Computed values

At the r2SCAN meta-GGA level, Rb2CaZn3F12 [R-3m, #166] shows a quadratic spin-wave dispersion coefficient of 396 meV Å² and an exchange stiffness constant of 1.1 pJ/m.
According to r2SCAN meta-GGA, Ba3Rh2ZrO9 [P6_3/mmc, #194] has a quadratic spin-wave dispersion coefficient of 279 meV Å² and an exchange stiffness constant of 1.1 pJ/m.
At the r2SCAN meta-GGA level, A-site-ordered perovskite CaCu3Ru4O12 shows a quadratic spin-wave dispersion coefficient of 405 meV Å² and an exchange stiffness constant of 4.0 pJ/m.
According to r2SCAN meta-GGA, SrPdRuO6 [P312, #149] has a quadratic spin-wave dispersion coefficient of 148 meV Å² and an exchange stiffness constant of 0.96 pJ/m.